r2SCAN+rVV10 run on a free-standing (110) film of 8 cation layers cut from monoclinic (P21/c) Hf0.5Zr0.5O2, Hf and Zr in alternate planes, with 1 HF taken up on each face per 38 Å² cell (remark: not checked against measurements; sensitive to the arrangement of H) finished: effective coordination number in cation layer 7 (counted from the face with the higher vacuum level) = 6.8, effective coordination number in cation layer 8 (counted from the face with the higher vacuum level) = 5.8